When CsLiUF8 [I-4] is calculated with r²SCAN + SOC, the valence spin splitting is 33 meV, the valence spin splitting coefficient α is 0.14 eV Å and the conduction spin splitting is 14 meV.
We ran r²SCAN + SOC on Sr₆As₂PN [P2₁/c, No. 14] and found that its valence spin splitting is 0.00 meV, its valence spin splitting coefficient α is 0.00 eV Å, its conduction spin splitting is 0.00 meV and its conduction spin splitting coefficient α is 0.00 eV Å.
When RhCoV₂Ge₂ [Pm, No. 6] is calculated with r²SCAN + SOC, the valence spin splitting is 0.00 meV and the conduction spin splitting is 0.00 meV.
We ran r²SCAN + SOC on Sr₈P₅F [I4̄, No. 82] and found that its valence spin splitting is 0.00 meV and its conduction spin splitting is 0.00 meV.
When HgRb₂Cs₂Sb₂ [R3̄m, No. 166] is calculated with r²SCAN + SOC, the valence spin splitting is 0.00 meV, the valence spin splitting coefficient α is 0.00 eV Å, the conduction spin splitting is 0.00 meV and the conduction spin splitting coefficient α is 0.00 eV Å.
We ran r²SCAN + SOC on In₂Se₂S [C2/m, No. 12] and found that its valence spin splitting is 0.00 meV, its valence spin splitting coefficient α is 0.00 eV Å, its conduction spin splitting is 0.00 meV and its conduction spin splitting coefficient α is 0.00 eV Å.
We ran r²SCAN + SOC on lanthanum gallate (LaGaO₃) [Imma, No. 74] and found that its valence spin splitting is 0.00 meV, its valence spin splitting coefficient α is 0.00 eV Å, its conduction spin splitting is 0.00 meV and its conduction spin splitting coefficient α is 0.00 eV Å.
When Be₂CdBaCl₈ [R3̄, No. 148] is calculated with r²SCAN + SOC, the valence spin splitting is 0.00 meV, the valence spin splitting coefficient α is 0.00 eV Å, the conduction spin splitting is 0.00 meV and the conduction spin splitting coefficient α is 0.00 eV Å.
When CdK₃Cl₅ [I4/mcm, No. 140] is calculated with r²SCAN + SOC, the valence spin splitting is 0.00 meV, the valence spin splitting coefficient α is 0.00 eV Å, the conduction spin splitting is 0.00 meV and the conduction spin splitting coefficient α is 0.00 eV Å.
When Cr₂K₂HAsO₁₀ [P3₂21, No. 154] is calculated with r²SCAN + SOC, the valence spin splitting is 0.00 meV and the conduction spin splitting is 0.00 meV.
When PbSrLi₂Br₆ [R3, No. 146] is calculated with r²SCAN + SOC, the valence spin splitting is 100 meV, the conduction spin splitting is 52 meV and the conduction spin splitting coefficient α is 0.36 eV Å.
We ran r²SCAN + SOC on lead metaniobate (PbNb₂O₆) [R3, No. 146] and found that its valence spin splitting is 0.00 meV and its conduction spin splitting is 0.00 meV.
We ran r²SCAN + SOC on Tl₃TeCl [C2/m, No. 12] and found that its valence spin splitting is 0.00 meV, its valence spin splitting coefficient α is 0.00 eV Å, its conduction spin splitting is 0.00 meV and its conduction spin splitting coefficient α is 0.00 eV Å.
We ran r²SCAN + SOC on Li₂K₂SeS [P4mm, No. 99] and found that its valence spin splitting is 0.00 meV and its conduction spin splitting is 0.00 meV.
We ran r²SCAN + SOC on Ba2SrIn2O6 [I4/mmm] and found that its valence spin splitting is 0.00 meV, its valence spin splitting coefficient α is 0.00 eV Å, its conduction spin splitting is 0.00 meV and its conduction spin splitting coefficient α is 0.00 eV Å.
We ran r²SCAN + SOC on FeTeS [Pmn2₁, No. 31] and found that its valence spin splitting is 0.00 meV, its conduction spin splitting is 5 meV and its conduction spin splitting coefficient α is 0.20 eV Å.
When GaAgLa₂Te₅ [Cmc2₁, No. 36] is calculated with r²SCAN + SOC, the valence spin splitting is 0.00 meV, the valence spin splitting coefficient α is 0.13 eV Å, the conduction spin splitting is 33 meV and the conduction spin splitting coefficient α is 0.83 eV Å.
We ran r²SCAN + SOC on BeFr₂H₄ [Pnma, No. 62] and found that its valence spin splitting is 0.00 meV, its valence spin splitting coefficient α is 0.00 eV Å, its conduction spin splitting is 0.00 meV and its conduction spin splitting coefficient α is 0.00 eV Å.
When CuGaCl4 [Pna21] is calculated with r²SCAN + SOC, the valence spin splitting is 0.00 meV and the conduction spin splitting is 0.00 meV.
We ran r²SCAN + SOC on lithium lanthanum tetraphosphate (LiLaP₄O₁₂) [C2/c, No. 15] and found that its valence spin splitting is 0.00 meV, its valence spin splitting coefficient α is 0.00 eV Å, its conduction spin splitting is 0.00 meV and its conduction spin splitting coefficient α is 0.00 eV Å.
We ran r²SCAN + SOC on CdHfBr6 [P-31c] and found that its valence spin splitting is 0.00 meV, its valence spin splitting coefficient α is 0.00 eV Å, its conduction spin splitting is 0.00 meV and its conduction spin splitting coefficient α is 0.00 eV Å.
When K₃TlSe₂O₈ [P3̄m1, No. 164] is calculated with r²SCAN + SOC, the valence spin splitting is 0.00 meV, the valence spin splitting coefficient α is 0.00 eV Å, the conduction spin splitting is 0.00 meV and the conduction spin splitting coefficient α is 0.00 eV Å.
When RhNbO4 [P2/c] is calculated with r²SCAN + SOC, the valence spin splitting is 0.00 meV, the valence spin splitting coefficient α is 0.00 eV Å, the conduction spin splitting is 0.00 meV and the conduction spin splitting coefficient α is 0.00 eV Å.
We ran r²SCAN + SOC on calcium hydroxide bromide (Ca(OH)Br) [P6₃mc, No. 186] and found that its valence spin splitting is 0.00 meV and its conduction spin splitting is 0.00 meV.
When Ag₃SiP₇ [P2₁/m, No. 11] is calculated with r²SCAN + SOC, the valence spin splitting is 0.00 meV, the valence spin splitting coefficient α is 0.00 eV Å, the conduction spin splitting is 0.00 meV and the conduction spin splitting coefficient α is 0.00 eV Å.
We ran r²SCAN + SOC on MgKAs [P4/nmm, No. 129] and found that its valence spin splitting is 0.00 meV, its valence spin splitting coefficient α is 0.00 eV Å, its conduction spin splitting is 0.00 meV and its conduction spin splitting coefficient α is 0.00 eV Å.
When C₁₂H₃₀N₂O₇ [R3, No. 146] is calculated with r²SCAN + SOC, the valence spin splitting is 0.00 meV and the conduction spin splitting is 0.00 meV.
We ran r²SCAN + SOC on AuRbCsSb [P2₁/m, No. 11] and found that its valence spin splitting is 0.00 meV, its valence spin splitting coefficient α is 0.00 eV Å, its conduction spin splitting is 0.00 meV and its conduction spin splitting coefficient α is 0.00 eV Å.
When Li2TlAlO4 [I-42m] is calculated with r²SCAN + SOC, the valence spin splitting is 21 meV and the conduction spin splitting is 0.00 meV.
We ran r²SCAN + SOC on InCdIO₆ [P3̄1c, No. 163] and found that its valence spin splitting is 0.00 meV, its valence spin splitting coefficient α is 0.00 eV Å, its conduction spin splitting is 0.00 meV and its conduction spin splitting coefficient α is 0.00 eV Å.
We ran r²SCAN + SOC on ZrInF₅ [C2/c, No. 15] and found that its valence spin splitting is 0.00 meV, its valence spin splitting coefficient α is 0.00 eV Å, its conduction spin splitting is 0.00 meV and its conduction spin splitting coefficient α is 0.00 eV Å.
We ran r²SCAN + SOC on LaKFr₂Br₆ [Fm3̄m, No. 225] and found that its valence spin splitting is 0.00 meV, its valence spin splitting coefficient α is 0.00 eV Å, its conduction spin splitting is 0.00 meV and its conduction spin splitting coefficient α is 0.00 eV Å.